crystal & system & method & remark & result \\
\hline
amorphous In-Zn mixed oxide with a molar In-to-Zn ratio of 2:1 & In atom (bonded to 5 O at 2.12 to 2.22 Å), no defects, quench #4 & DFT-r2SCAN & such values missed their lab check, which had only other elements; a learned potential made the glass & QCC C_Q for In-115 247 MHz; EFG asymmetry parameter η 0.47 \\
amorphous 4:1:1 indium-gallium-zinc oxide & In atom (bonded to 5 O; to 6 O without the defect; 2.52 Å from the defect) at an O vacancy (charge 0; the missing O was bonded to 3 In; nearest metals In at 1.7 Å, In at 2.1 Å, In at 2.5 Å, In at 3.1 Å and In at 3.1 Å) & DFT-r2SCAN & such values missed their lab check, which had only other elements; a learned potential made the glass; it may ionize in a larger cell & QCC C_Q for In-115 102 MHz; EFG asymmetry parameter η 0.62 \\
amorphous 3:2:1 indium-gallium-zinc oxide & In atom (with a share of the trapped electrons; neighbours O at 2.18, 2.19 and 2.36 Å; nearest metal Zn at 3.01 Å; 2.35 Å from the defect) at an O vacancy holding one H (charge -1; as H on metal; the missing O was bonded to 4 In; nearest metals In at 1.9 Å, In at 2.1 Å, In at 2.4 Å, In at 2.9 Å and Ga at 3.5 Å) & DFT-r2SCAN & such values missed their lab check, which had only other elements; a learned potential made the glass; it may ionize in a larger cell; metals trap two of the electrons, and in HSE06 such forms are almost never as stable as charge +1 & QCC C_Q for In-115 -283 MHz; EFG asymmetry parameter η 0.63 \\
amorphous In-Zn oxide (In:Zn = 5:1) & In atom (bonded to 6 O; 2.61 Å from the defect) (the higher in coupling of 2 such) at interstitial H (charge -1; as a hydroxyl; nearest metals Zn at 2.5 Å, In at 2.6 Å, In at 2.6 Å, In at 2.7 Å and In at 3.1 Å) & HSE06 on r2SCAN geometries & such values missed their lab check, which had only other elements; a learned potential made the glass; it may ionize in a larger cell; metals trap two of the electrons, and in HSE06 such forms are almost never as stable as charge +1; includes a lasting rearrangement of the glass & QCC C_Q for In-115 156 MHz \\
amorphous In-Ga mixed oxide with a molar In-to-Ga ratio of 1:2 & In atom (with a share of the trapped electrons; neighbours O at 2.08, 2.23, 2.41 and 2.45 Å; nearest metal Ga at 2.70 Å; 1.87 Å from the defect) at an O vacancy (charge 0; the missing O was bonded to 1 In and 2 Ga; nearest metals Ga at 1.5 Å, In at 1.9 Å, Ga at 2.4 Å, In at 3.2 Å and Ga at 3.6 Å) & LAK on r2SCAN geometries & such values missed their lab check, which had only other elements; a learned potential made the glass & QCC C_Q for In-115 -371 MHz; EFG asymmetry parameter η 0.36 \\
amorphous 2:3:1 indium-gallium-zinc oxide & In atom (bonded to 5 O; 3.33 Å from the defect) at an O vacancy holding one H (charge -1; as H on metal; the missing O was bonded to 2 In and 2 Ga; nearest metals Ga at 1.8 Å, In at 2.4 Å, Ga at 2.5 Å, In at 3.1 Å and In at 3.3 Å) & HSE06 on r2SCAN geometries & such values missed their lab check, which had only other elements; a learned potential made the glass; it may ionize in a larger cell; metals trap two of the electrons, and in HSE06 such forms are almost never as stable as charge +1 & QCC C_Q for In-115 -276 MHz \\
amorphous In-Ga oxide (In:Ga = 3:1) & In atom (bonded to 5 O; to 6 O without the defect; 2.26 Å from the defect) at an O vacancy (charge 0; the missing O was bonded to 3 In; nearest metals In at 1.6 Å, In at 1.8 Å, In at 2.3 Å, Ga at 3.6 Å and In at 3.8 Å) & DFT-r2SCAN & such values missed their lab check, which had only other elements; a learned potential made the glass & QCC C_Q for In-115 200 MHz; EFG asymmetry parameter η 0.58 \\
amorphous InGaZnO$_{4}$ quenched at 3 K/ps & In atom (bonded to 6 O; 3.19 Å from the defect) at an O vacancy with one H 2.4 Å away (charge -1; as H on metal; the missing O was bonded to 2 Ga and 1 Zn; the metals nearest to the vacant site are Zn at 1.4 Å, Ga at 1.4 Å, Ga at 2.0 Å, Zn at 3.4 Å and Zn at 3.7 Å) & DFT-r2SCAN & such values missed their lab check, which had only other elements; a learned potential made the glass; it may ionize in a larger cell; metals trap two of the electrons, and in HSE06 such forms are almost never as stable as charge +1 & QCC C_Q for In-115 -127 MHz; EFG asymmetry parameter η 0.49 \\
amorphous In-Ga-Zn oxide (In:Ga:Zn = 3:1:1) & In atom (bonded to 6 O; 3.57 Å from the defect) at an O vacancy holding one H (charge +1; as H on metal; the missing O was bonded to 2 In, 1 Ga and 1 Zn; nearest metals Ga at 1.7 Å, In at 2.2 Å, In at 2.3 Å, Zn at 2.7 Å and Ga at 3.2 Å) & LAK on r2SCAN geometries & such values missed their lab check, which had only other elements; a learned potential made the glass; includes a lasting rearrangement of the glass; the sign means little, as η is near 1 & QCC C_Q for In-115 -288 MHz \\
amorphous In-Ga mixed oxide with a molar In-to-Ga ratio of 2:1 & In atom (bonded to 6 O at 2.06 to 2.30 Å) (the lower in coupling of 2 such), no defects, quench #7 & DFT-r2SCAN & such values missed their lab check, which had only other elements; a learned potential made the glass & QCC C_Q for In-115 -233 MHz; EFG asymmetry parameter η 0.58 \\
amorphous In-Ga mixed oxide with a molar In-to-Ga ratio of 1:1 & In atom (bonded to 6 O; to 5 O without the defect; 3.82 Å from the defect) at interstitial H (charge -1; as H on metal; nearest metals Ga at 1.8 Å, In at 2.1 Å, In at 2.3 Å, In at 3.0 Å and Ga at 3.3 Å) & DFT-r2SCAN & such values missed their lab check, which had only other elements; a learned potential made the glass; usually not the lowest form at this charge & QCC C_Q for In-115 327 MHz; EFG asymmetry parameter η 0.65 \\
amorphous 3:1:2 indium-gallium-zinc oxide & In atom (bonded to 6 O; 3.84 Å from the defect) at an O vacancy holding two H (charge +2; as one H on metal and a hydroxyl; the missing O was bonded to 1 In and 2 Zn; nearest metals Zn at 1.9 Å, Zn at 2.0 Å, In at 2.1 Å, In at 3.3 Å and Ga at 3.4 Å) & HSE06 on r2SCAN geometries & such values missed their lab check, which had only other elements; a learned potential made the glass & QCC C_Q for In-115 -188 MHz \\
amorphous In-Zn oxide (In:Zn = 1:3) & In atom (bonded to 4 O and 1 H; to 5 O without the defect; 1.87 Å from the defect) at an O vacancy holding two H (charge 0; as two H on metals; the missing O was bonded to 3 In and 1 Zn; nearest metals In at 1.7 Å, Zn at 2.3 Å, In at 2.4 Å, In at 2.7 Å and In at 3.6 Å) & DFT-r2SCAN & such values missed their lab check, which had only other elements; a learned potential made the glass; the sign means little, as η is near 1 & QCC C_Q for In-115 -239 MHz; EFG asymmetry parameter η 0.94 \\
amorphous 1:1:2 indium-gallium-zinc oxide & In atom (bonded to 5 O; to 6 O without the defect; 2.67 Å from the defect) at an O vacancy (charge 0; the missing O was bonded to 2 In, 1 Ga and 1 Zn; nearest metals Ga at 1.6 Å, In at 1.9 Å, Zn at 2.3 Å, In at 2.7 Å and Ga at 3.0 Å) & HSE06 on r2SCAN geometries & such values missed their lab check, which had only other elements; a learned potential made the glass; includes a lasting rearrangement of the glass & QCC C_Q for In-115 386 MHz \\
amorphous 10:1:1 indium-gallium-zinc oxide & In atom (bonded to 6 O; 3.78 Å from the defect) at an O vacancy holding one H (charge -1; as H on metal; the missing O was bonded to 4 In; nearest metals In at 2.0 Å, In at 2.4 Å, Zn at 2.6 Å, In at 2.8 Å and In at 2.8 Å) & HSE06 on r2SCAN geometries & such values missed their lab check, which had only other elements; a learned potential made the glass; it may ionize in a larger cell; metals trap two of the electrons, and in HSE06 such forms are almost never as stable as charge +1; includes a lasting rearrangement of the glass & QCC C_Q for In-115 256 MHz \\
amorphous In-Ga-Zn oxide (In:Ga:Zn = 5:1:6) & In atom (with a share of the trapped electrons; neighbours O at 2.10, 2.15, 2.18 and 2.58 Å; nearest metal Zn at 2.65 Å; 4.13 Å from the defect) at interstitial H (charge -1; as a hydroxyl; nearest metals Zn at 2.5 Å, Zn at 2.6 Å, Ga at 2.6 Å, Zn at 2.7 Å and Zn at 3.0 Å) & LAK on r2SCAN geometries & such values missed their lab check, which had only other elements; a learned potential made the glass; it may ionize in a larger cell; metals trap two of the electrons, and in HSE06 such forms are almost never as stable as charge +1; includes a lasting rearrangement of the glass & QCC C_Q for In-115 -286 MHz; EFG asymmetry parameter η 0.61 \\